First-principles data

Ti in hcp Ru at the symmetric tilt grain boundary with boundary plane (11-23) and rotation axis [1-100], substituting for Ru 1.2 Å from the boundary plane, one solute atom per 0.83 nm² | DFT-r2SCAN (remark: this method missed its lab check) | ΔE_seg (bulk Ru substitutional reference, negative = exothermic segregation) -0.44 eV